Computed values

According to ωB97M-V/SMD//B3LYP-D4, H3O⁺-mediated Sc–O bond hydrolysis in Sc(OH)F(H2O)–OSc(OH)2(H2O) (Sc2O3 cluster model) in aqueous solution (3 extra explicit H2O, [etchant] = 1 M, hydrolysis pathway) (remark: this method missed its lab check; the metal has fewer neighbors than in many solids, so may react far more easily than its film; the metal may hold too few waters; ωB97M-V's barriers on metals are below measured ones; forms with a further bridge, which can be much lower, were left out) has a Gibbs free energy of activation ΔG‡ at 25 °C for the greatest climb from the reactants or any previously reached minimum of 47.7 kJ mol⁻¹ and a base-10 logarithm of the per-bond Eyring rate in s⁻¹ at 25 °C and an etchant concentration of 1 mol L⁻¹ of 4.4.
At the r²SCAN-D4/SMD//B3LYP-D4 level, the aqueous cleavage of the Si-O bond of Si(OH)3-OCH3 (a cluster model of deposited SiO2) by water (helped by H3PO4) (3 additional explicit H₂O, etchant at 1 mol L⁻¹, associative reaction path) (remark: this method missed its lab check) shows a Gibbs free energy of activation ΔG‡ at 25 °C for the greatest climb from the reactants or any previously reached minimum of 57.1 kJ mol⁻¹ and a base-10 logarithm of the per-bond Eyring rate in s⁻¹ at 25 °C and an etchant concentration of 1 mol L⁻¹ of 2.8.
According to LC-ωPBE-D3(BJ)/SMD//B3LYP-D4, the aqueous oxidation of the Ge-Si bond of Ge(SiH3)(OH)2-SiH3 (a cluster model of SiGe) by H2O2 (6 further explicit waters, etchant at 1 mol/L, an alternative to the lowest path found, multistep oxidation) (remark: this method missed its lab check; rough, as a constrained structure stands in for a saddle; ωB97M-V's barriers for Ge and SiGe are far above those from measured etch rates) has a Gibbs free energy of activation ΔG‡ at 25 °C for the greatest climb from the reactants or any previously reached minimum of 105.7 kJ mol⁻¹.
At the ωB97M-V/SMD//B3LYP-D4 level, the aqueous oxidation of the Ge-Si bond of GeH(SiH3)2-SiH3 (a cluster model of SiGe) by ClO⁻ (3 further explicit waters, etchant at 1 mol/L, multistep oxidation) (remark: this method missed its lab check; only the oxidant's O transfer was searched, and its Cl transfer may be much faster; ωB97M-V's barriers for Ge and SiGe are far above those from measured etch rates) shows a Gibbs free energy of activation ΔG‡ at 25 °C for the greatest climb from the reactants or any previously reached minimum of 51.5 kJ mol⁻¹, a base-10 logarithm of the per-bond Eyring rate in s⁻¹ at 25 °C and an etchant concentration of 1 mol L⁻¹ of 3.8 and an Eyring log(k2/M⁻¹ s⁻¹) per bond at 25 °C and infinite dilution of 3.8.
According to r²SCAN-D4/SMD//B3LYP-D4, cleavage of the Si-C bond in Si(OH)3-C2H5 by aqueous HF2⁻, a cluster model for as-deposited and plasma-treated low-k dielectrics (3 additional explicit H₂O, etchant at 1 mol L⁻¹, associative reaction path) (remark: this method missed its lab check) has a Gibbs free energy of activation ΔG‡ at 25 °C for the greatest climb from the reactants or any previously reached minimum of 143.6 kJ mol⁻¹ and a base-10 logarithm of the per-bond Eyring rate in s⁻¹ at 25 °C and an etchant concentration of 1 mol L⁻¹ of -12.4.
According to ωB97M-V/C-PCM//B3LYP-D4, the reaction in water in which H2O2, acting with HCl, oxidizes the Si–Ge bond of Si(OH)3-GeH3 (a molecular model of SiGe) (+3 explicit H2O, [preassociated etchant] = 1 M, stepwise oxidation) (remark: this method missed its lab check; ωB97M-V's barriers for Ge and SiGe are far above those from measured etch rates) has a Gibbs free energy of activation ΔG‡ at 25 °C for the greatest climb from the reactants or any previously reached minimum of 87.4 kJ mol⁻¹ and a log₁₀(k_TST/s⁻¹) per bond (25 °C, [preassociated etchant] = 1 M) of -2.5.
At the LC-ωPBE-D3(BJ)/SMD//B3LYP-D4 level, the aqueous cleavage of the Ge-O bond of GeF3-OSi(OH)3 (a cluster model of a silicate of Ge) by HF (3 further explicit waters, etchant at 1 mol/L, a second alternative to the lowest path found, associative path) (remark: this method missed its lab check; rough, as a constrained structure stands in for a saddle) shows a Gibbs free energy of activation ΔG‡ at 25 °C for the greatest climb from the reactants or any previously reached minimum of 42.0 kJ mol⁻¹.
According to ωB97M-V/SMD//B3LYP-D4, Si–N bond cleavage in SiF3-NHCH3 (a cluster model of SiCN) by F⁻ in aqueous solution (3 additional explicit water molecules, 1 M etchant, associative pathway, not the lowest path found) (remark: this method missed its lab check; ωB97M-V's Si-N barriers are far below those from measured etch rates) has a Gibbs free energy of activation ΔG‡ at 25 °C for the greatest climb from the reactants or any previously reached minimum of 43.7 kJ mol⁻¹.
According to ωB97M-V/C-PCM//B3LYP-D4, the aqueous oxidation of the Si-Si bond of SiH2(SiH3)-SiH3 (a cluster model of silicon) by H2O2 (1 further explicit water, etchant at 1 mol/L, multistep oxidation) (remark: this method missed its lab check) has a Gibbs free energy of activation ΔG‡ at 25 °C for the greatest climb from the reactants or any previously reached minimum of 149.4 kJ mol⁻¹ and a base-10 logarithm of the per-bond Eyring rate in s⁻¹ at 25 °C and an etchant concentration of 1 mol L⁻¹ of -13.4.
At the LC-ωPBE-D3(BJ)/SMD//B3LYP-D4 level, the aqueous cleavage of the Si-C bond of SiF3-CH2Si(OH)3 (a cluster model of SiC or SiCO) by HF (3 further explicit waters, etchant at 1 mol/L, associative path) (remark: this method missed its lab check) shows a Gibbs free energy of activation ΔG‡ at 25 °C for the greatest climb from the reactants or any previously reached minimum of 135.3 kJ mol⁻¹ and a base-10 logarithm of the per-bond Eyring rate in s⁻¹ at 25 °C and an etchant concentration of 1 mol L⁻¹ of -10.9.
According to r²SCAN-D4/SMD//B3LYP-D4, neutral aqueous hydrolysis of Si(OH)2F–OSiH3 (a cluster mimicking SiO2) at the Si–O bond (1 additional explicit water molecule(s), neat water, associative pathway) (remark: this method missed its lab check) has a Gibbs free energy of activation ΔG‡ at 25 °C for the greatest climb from the reactants or any previously reached minimum of 69.3 kJ mol⁻¹ and a log10(k_Eyring/s⁻¹) per bond at 25 °C in pure water of 0.7.
According to r²SCAN-D4/SMD//B3LYP-D4, the aqueous cleavage of the Ge-O bond of Ge(OH)3-OSiH3 (a cluster model of SiGe's oxide) by H3PO4 (2 further explicit waters, etchant at 1 mol/L, associative path) (remark: this method missed its lab check) has a Gibbs free energy of activation ΔG‡ at 25 °C for the greatest climb from the reactants or any previously reached minimum of 35.6 kJ mol⁻¹ and a base-10 logarithm of the per-bond Eyring rate in s⁻¹ at 25 °C and an etchant concentration of 1 mol L⁻¹ of 6.6.